{"compound": "CaAg2S2", "space_group": "I4/mmm", "method": "r²SCAN", "remark": "doubtful", "reciprocal of the direction-averaged inverse hole effective mass [m_e]": 0.535}
{"compound": "MgLiNaTe₂", "space_group": "P3m1, #156", "method": "PET-OMat-S (machine-learned potential)", "remark": "without LO-TO splitting", "highest phonon wavenumber at q = 0 (without LO–TO splitting) [cm⁻¹]": 304}
{"compound": "BeKN", "space_group": "Cmce, #64", "method": "HSE06", "calculated electronic band gap [eV]": 2.61}
{"compound": "In₂O₃", "space_group": "C2/m, #12", "system": "-3% strain applied along the [100] axis", "method": "HSE06", "calculated electronic band gap [eV]": 2.22, "observed": "unstrained In2O3 (bixbyite): optical gap = 3.7 eV (onset of strong direct absorption, not the fundamental gap, optical absorption)"}
{"compound": "Zn₇W", "space_group": "Fm3̄m, #225", "method": "LDA", "density of electronic states g(E) within roughly 0.2 eV on either side of the Fermi level [states/eV per atom]": 0.272}
{"compound": "Ti3W2Al", "space_group": "P4/mmm", "method": "WC", "V/N [Å^3/atom]": 15.8}
{"compound": "SnAsS₃", "space_group": "R3̄, #148", "method": "rVV10", "B0 [GPa]": 26}
{"compound": "SnGeO2", "space_group": "P4mm", "method": "r2SCAN+rVV10", "ρ [g/cc]": 6.040, "average nearest-neighbor distance [angstrom]": 2.107, "mean Sn–neighbor distance (4 nearest neighbors) [angstrom]": 2.197, "mean Ge–neighbor distance (4 nearest neighbors) [angstrom]": 2.078}